Computed values

TaW (space group No. 65)
functional: DFT-PBE
lattice constant a: 3.240 Å
lattice parameter b: 4.628 Å
unit-cell edge length c: 4.541 Å
volumetric mass density: 17.79 g cm⁻³
avg. NN distance rNN: 2.789 Å

BiTaTe4 (space group No. 187)
functional: PBE+D3(BJ)
lattice constant a: 3.676 Å
unit-cell edge length c: 14.41 Å
volumetric mass density: 8.867 g cm⁻³
avg. NN distance rNN: 2.965 Å

Ti4C3N (space group No. 166)
functional: DFT-PBE
lattice constant a: 3.051 Å
unit-cell edge length c: 29.87 Å
volumetric mass density: 4.995 g cm⁻³
avg. NN distance rNN: 2.140 Å
minimum first-shell distance around C: 2.124 Å
first-shell C bond distance (max.): 2.183 Å

hcp Zn (space group P63/mmc)
functional: DFT-PBEsol
lattice constant a: 2.614 Å
unit-cell edge length c: 4.790 Å
volumetric mass density: 7.663 g cm⁻³
avg. NN distance rNN: 2.614 Å
minimum first-shell distance around Zn: 2.614 Å
first-shell Zn bond distance (max.): 2.831 Å
observed: a = 2.665, c = 4.947 Å (hcp, 298 K), density 7130 kg/m³ (293 K)